First-principles data

formula & space group & method & result \\
\hline
trigonal Mn3SeI7 & P3m1 & r2SCAN+U+rVV10 & ⟨q_Bader⟩(Mn) 1.19 e; ⟨q_Bader⟩(Se) -0.64 e; ⟨q_Bader⟩(I) -0.42 e \\
La3Au7Ga4 & C2/m & DFT-r2SCAN & ⟨q_Bader⟩(La) 1.63 e; ⟨q_Bader⟩(Au) -0.84 e; ⟨q_Bader⟩(Ga) 0.25 e \\
Na3Cr3GeO8 & R-3m & r2SCAN+U & ⟨q_Bader⟩(Na) 0.87 e; ⟨q_Bader⟩(Cr) 1.84 e; ⟨q_Bader⟩(Ge) 2.45 e; ⟨q_Bader⟩(O) -1.32 e \\
hexagonal Mg6FeGa2 & P-62m & DFT-r2SCAN & ⟨q_Bader⟩(Mg) 1.41 e; ⟨q_Bader⟩(Fe) -3.59 e; ⟨q_Bader⟩(Ga) -2.45 e \\
Hf3Ga2Al2 & Immm & DFT-r2SCAN & ⟨q_Bader⟩(Hf) 1.02 e; ⟨q_Bader⟩(Ga) -1.47 e; ⟨q_Bader⟩(Al) -0.07 e \\
monoclinic La6Sb3P2Se & C2/m & r2SCAN+rVV10 & ⟨q_Bader⟩(La) 1.63 e; ⟨q_Bader⟩(Sb) -1.60 e; ⟨q_Bader⟩(P) -1.79 e; ⟨q_Bader⟩(Se) -1.40 e \\
orthorhombic HfZr2NiIr2Ga3 & Amm2 & DFT-r2SCAN & ⟨q_Bader⟩(Hf) 1.73 e; ⟨q_Bader⟩(Zr) 1.68 e; ⟨q_Bader⟩(Ni) -0.89 e; ⟨q_Bader⟩(Ir) -1.93 e; ⟨q_Bader⟩(Ga) -0.11 e \\
monoclinic In6GaSn2 & C2/m & DFT-r2SCAN & ⟨q_Bader⟩(In) 0.06 e; ⟨q_Bader⟩(Ga) -0.10 e; ⟨q_Bader⟩(Sn) -0.13 e \\
triclinic C4H14F4N2O2V & P-1 & r2SCAN+rVV10 & ⟨q_Bader⟩(N) -1.14 e; ⟨q_Bader⟩(H) 0.30 e; ⟨q_Bader⟩(V) 2.23 e; ⟨q_Bader⟩(C) 0.27 e; ⟨q_Bader⟩(O) -1.10 e; ⟨q_Bader⟩(F) -0.76 e \\
monoclinic BaSrCrO4 & P21/m & r2SCAN+U & ⟨q_Bader⟩(Ba) 1.61 e; ⟨q_Bader⟩(Sr) 1.60 e; ⟨q_Bader⟩(Cr) 1.88 e; ⟨q_Bader⟩(O) -1.27 e \\
orthorhombic Sr3Ag5In6 & Pmmn & DFT-r2SCAN & ⟨q_Bader⟩(Sr) 1.37 e; ⟨q_Bader⟩(Ag) -0.65 e; ⟨q_Bader⟩(In) -0.14 e \\
triclinic C22H28I2N4Ni & P-1 & r2SCAN+rVV10 & ⟨q_Bader⟩(N) -1.35 e; ⟨q_Bader⟩(H) 0.04 e; ⟨q_Bader⟩(Ni) 0.52 e; ⟨q_Bader⟩(C) 0.21 e; ⟨q_Bader⟩(I) -0.40 e \\
C9H6O4Zn & P21/c & r2SCAN+rVV10 & ⟨q_Bader⟩(Zn) 1.40 e; ⟨q_Bader⟩(H) 0.06 e; ⟨q_Bader⟩(C) 0.36 e; ⟨q_Bader⟩(O) -1.26 e \\
Zr3CuS & Cmcm & DFT-r2SCAN & ⟨q_Bader⟩(Zr) 1.21 e; ⟨q_Bader⟩(Cu) -1.80 e; ⟨q_Bader⟩(S) -1.84 e \\
orthorhombic Th2Au3Ga & Pmm2 & DFT-r2SCAN & ⟨q_Bader⟩(Th) 1.82 e; ⟨q_Bader⟩(Au) -1.13 e; ⟨q_Bader⟩(Ga) -0.25 e \\
Pb5SeS4 & I4/mmm & r2SCAN+rVV10 & ⟨q_Bader⟩(Pb) 1.03 e; ⟨q_Bader⟩(Se) -0.93 e; ⟨q_Bader⟩(S) -1.06 e \\